Calculations on As-site Si (site 4 of 4) in Al₄As₄GaP (space group P1) (1-in-12 replacement) with AM05 (remark: doubtful: it includes the strain energy of another functional's geometry) yield a substitutional energy of 2.08 eV.
With MACE-MPA-0 (machine-learned potential), we obtain for Y substituting for Sn in Au5Sn (space group R32) (1 in 4) a substitutional energy of -2.41 eV.